Calculated properties

| Compound | Space group | Functional | Result |
|---|---|---|---|
| CsS3SiTl | P-1, No. 2 | r2SCAN+rVV10 shifted to the HSE06 gap | photon energy hν at the 1 per micron onset of direct absorption 3.62 eV; calculated absorption edge offset above Eg 0.33 eV; photon energy hν at the 10 per micron onset of direct absorption 3.87 eV; direct contribution to the absorption coefficient at 589 nm 0.00 per μm; theoretical maximum power conversion efficiency of a 0.5 μm thick solar cell from direct absorption 0.8 % |
| LuNpO4 | P4/mmm, No. 123 | r2SCAN+U | saturation magnetic polarisation Js 0.32 T |
| Ag5Br8Na3 | R-3m, No. 166 | r2SCAN+rVV10 | minimum silver–bromine bond distance d_min 2.87 Å; minimum sodium–bromine bond distance d_min 2.92 Å |
| CaCr2O8Pb | P-3m1, No. 164 | r2SCAN shifted to the HSE06 gap | refractive index in the long-wavelength limit 2.04; ε∞ 4.14; RI at 589 nm 2.12; long-wavelength refractive-index anisotropy 0.029; 589 nm birefringence 0.060; Abbe no. 15 |